DFT results

Si DB with Si_2O backbonding near the SiO2/Si(001) interface (1.2 Å into the Si from interface 1, total charge 0, reaction: Si• + NH3 → Si-NH2 + H) was studied in DFT-HSE06 (remark: one path at one site in one model; the released atom ends up bonded, not free; an end point may not be fully relaxed; the path dips below its end; not checked against measurements), where its final-state energy, EFS, with the bare neutral dangling bond and NH3 in the gas phase as the energy zero equals -0.07 eV.

a threefold-coordinated Si atom (C_3≡Si•) near the interface of SiO2 on polar 4H-SiC faces (0.8 Å into the 4H-SiC from interface 1, the Si face, (0001), of 4H-SiC against SiO2, total charge 0, reaction: Si• + NH3 → Si-NH2 + H) was studied in HISS (remark: one path at one site in one model; an end point may not be fully relaxed; not checked against measurements), where its final-state energy, EFS, with the bare neutral dangling bond and NH3 in the gas phase as the energy zero equals 2.18 eV.

the •Si≡O3 defect near the interface of SiO2 on Si-strained Si0.75Ge0.25(110) (4.3 Å into the amorphous SiO2 from interface 2, total charge 0, reaction: Si• + NH3 → Si-NH2 + H) was studied in DFT-HSE06 (remark: one path at one site in one model; the bonds that change differ from those named; an end point may not be fully relaxed; the products have a lower arrangement; not checked against measurements), where its final-state energy, EFS, with the bare neutral dangling bond and NH3 in the gas phase as the energy zero equals 0.07 eV.